DFT results

Formula  Case  Functional  Remark  Density of atomic contacts across the interface between film-side K and electrode-side Mo [per nm²]  Minimum distance between K in the film and Mo in the electrode [Å]  Average K–Mo contact length (K in the film, Mo in the electrode) [Å]  Density of atomic contacts across the interface between film-side K and electrode-side Sr [per nm²]  Minimum distance between K in the film and Sr in the electrode [Å]  Average K–Sr contact length (K in the film, Sr in the electrode) [Å]
tetragonal (P4mm) KNbO3(001) sandwiched between MoO2-terminated SrMoO3(001) electrodes under short-circuit conditions  17 cation planes thick, ending in KO, cubic perovskite SrMoO3 strained to fit the film, abrupt single-domain model, at the interface that the polarization points toward  r2SCAN+rVV10  not checked against measurements  25.4  3.43  3.43  6.3  3.88  3.88